Computed values

Q: What does DFT (PBEsol) give for Ba2SrAu3O6 (C2/m)?
A: The longitudinal speed of sound in a polycrystal is 3.244 km/s, the transverse speed of sound in a polycrystal is 1.338 km/s and the elastic Debye temperature is 162.2 K.

Q: What does DFT (PBEsol) give for orthorhombic CoNi5 (Cmmm)?
A: The longitudinal speed of sound in a polycrystal is 6.407 km/s, the transverse speed of sound in a polycrystal is 3.500 km/s and the elastic Debye temperature is 532.5 K.

Q: What does DFT (PBEsol) give for LaCo2Al (R-3m) (remark: doubtful: it relaxed to a cell whose proportions differ from the given one's by over 8%)?
A: The longitudinal speed of sound in a polycrystal is 4.680 km/s, the transverse speed of sound in a polycrystal is 2.448 km/s and the elastic Debye temperature is 310.7 K.

Task: estimate the PET-OMAD-S (machine-learned potential) result for cubic Mg6Al2N (Fm-3m).
Answer: longitudinal speed of sound in a polycrystal 6.588 km/s, transverse speed of sound in a polycrystal 3.765 km/s and elastic Debye temperature 474.3 K

Task: estimate the PET-OMAD-S (machine-learned potential) result for cubic LaYGaZn (F-43m).
Answer: longitudinal speed of sound in a polycrystal 3.830 km/s, transverse speed of sound in a polycrystal 1.997 km/s and elastic Debye temperature 232.1 K

Task: estimate the PET-MAD-S 1.6 (machine-learned potential) result for cubic ZnY3N (Pm-3m).
Answer: longitudinal speed of sound in a polycrystal 5.286 km/s, transverse speed of sound in a polycrystal 3.175 km/s and elastic Debye temperature 375.1 K

Q: What does DFT (PBEsol) give for Cd2HgZnSe2S2 (Pmm2)?
A: The longitudinal speed of sound in a polycrystal is 3.765 km/s, the transverse speed of sound in a polycrystal is 1.776 km/s and the elastic Debye temperature is 203.6 K.

Task: estimate the PET-MAD-S 1.6 (machine-learned potential) result for cubic KNaCaSn (F-43m).
Answer: longitudinal speed of sound in a polycrystal 3.737 km/s, transverse speed of sound in a polycrystal 2.182 km/s and elastic Debye temperature 231.1 K

Task: estimate the DFT (PBEsol) result for orthorhombic GaAlPSb (I212121).
Answer: longitudinal speed of sound in a polycrystal 5.210 km/s, transverse speed of sound in a polycrystal 2.958 km/s and elastic Debye temperature 338.1 K

Task: estimate the DFT (PBEsol) result for monoclinic Ag6AsPS8 (Pm).
Answer: longitudinal speed of sound in a polycrystal 3.974 km/s, transverse speed of sound in a polycrystal 1.751 km/s and elastic Debye temperature 212.7 K

Task: estimate the DFT-LDA result for cubic Ca6Pb2NF (Fm-3m).
Answer: longitudinal speed of sound in a polycrystal 4.698 km/s, transverse speed of sound in a polycrystal 2.939 km/s and elastic Debye temperature 343.0 K

Q: What does DFT (PBEsol) give for orthorhombic Hf2VTiN4 (Pmm2)?
A: The longitudinal speed of sound in a polycrystal is 6.777 km/s, the transverse speed of sound in a polycrystal is 3.857 km/s and the elastic Debye temperature is 587.4 K.

Q: What does PET-OMat-S (machine-learned potential) give for cubic ScNiCoIn (F-43m)?
A: The longitudinal speed of sound in a polycrystal is 5.003 km/s, the transverse speed of sound in a polycrystal is 2.708 km/s and the elastic Debye temperature is 362.2 K.

Task: estimate the DFT (PBEsol) result for tetragonal FeRhAl2 (P4/mmm).
Answer: longitudinal speed of sound in a polycrystal 7.080 km/s, transverse speed of sound in a polycrystal 4.059 km/s and elastic Debye temperature 582.1 K

Task: estimate the MACE-MPA-0 (machine-learned potential) result for cubic Sr2ScNbO6 (Fm-3m).
Answer: longitudinal speed of sound in a polycrystal 7.256 km/s, transverse speed of sound in a polycrystal 4.174 km/s and elastic Debye temperature 576.0 K

Task: estimate the SevenNet-l3i5 (machine-learned potential) result for Rb2RuBr6 (Fm-3m).
Answer: longitudinal speed of sound in a polycrystal 2.055 km/s, transverse speed of sound in a polycrystal 1.077 km/s and elastic Debye temperature 110.5 K